Computed values

DFT-r2SCAN predicts that monoclinic Zr2N2Te (C2/c, No. 15) has a formation energy of -1.64 eV/atom.

DFT-r2SCAN gives orthorhombic Sn3Cd5Ge2N10 (Pna21, No. 33) a formation energy of 0.03 eV/atom.

r2SCAN+rVV10 predicts that monoclinic Cd2Sb2AsI (C2/c, No. 15) has a formation energy of -0.24 eV/atom.

DFT-r2SCAN predicts that tetragonal Ir4DyCsGe4 (P4/mmm, No. 123) has a formation energy of -0.58 eV/atom.

r2SCAN+rVV10 gives cubic Ba4Te3 (Pm-3m, No. 221) a formation energy of -1.75 eV/atom.

DFT-r2SCAN gives tetragonal Nb2TiO6 (P42/mnm, No. 136) a formation energy of -2.95 eV/atom.

r2SCAN+D4 predicts that tetragonal Sc3SeS (P4/nmm, No. 129) has a formation energy of -1.54 eV/atom.

r2SCAN+rVV10 predicts that Ni2SnAs (Pbcm) has a formation energy of -0.30 eV/atom.

DFT-r2SCAN gives triclinic TiFe2BiLa2Ca2RbO12 (P-1, No. 2) a formation energy of -2.71 eV/atom.

r2SCAN+rVV10 predicts that (CO2)(SO2F2) (P42cm) has a formation energy of -1.55 eV/atom.

r2SCAN+rVV10 predicts that trigonal Zn3RaSe4 (P3121, No. 152) has a formation energy of -1.15 eV/atom.

DFT-r2SCAN gives trigonal In13Cd2Ag3Ni6 (P-3m1, No. 164) a formation energy of -0.13 eV/atom.

DFT-r2SCAN predicts that orthorhombic InSc3Cu4Ba6O10S4 (Amm2, No. 38) has a formation energy of -2.47 eV/atom.

DFT-r2SCAN gives RhPO4 (Imma) a formation energy of -1.72 eV/atom.

DFT-r2SCAN gives SrCaHf2O6 (R-3) a formation energy of -3.59 eV/atom.

DFT-r2SCAN gives Li3GdNb20O32 (P1) a formation energy of -2.52 eV/atom.

DFT-r2SCAN gives orthorhombic Al3FeNb2 (Cmcm, No. 63) a formation energy of -0.42 eV/atom.

HSEsol gives TlBiS2 (R-3m) a formation energy of -0.42 eV/atom.

DFT-r2SCAN gives orthorhombic MoBa3N4 (Pbca, No. 61) a formation energy of -1.08 eV/atom.

DFT-r2SCAN predicts that Ce2Y2UO10 (R-3m) has a formation energy of -3.72 eV/atom.

HSE06+D3 gives orthorhombic Cu2LaLiSe3 (Pnma, No. 62) a formation energy of -1.21 eV/atom.

r2SCAN+rVV10 gives tetragonal Th9O10Te8 (I4/mmm, No. 139) a formation energy of -3.07 eV/atom.

DFT-r2SCAN gives triclinic ThCe2PbGe4O16 (P1, No. 1) a formation energy of -2.38 eV/atom.

DFT-r2SCAN predicts that GeNb2Mo2S8 (Cmce) has a formation energy of -1.01 eV/atom.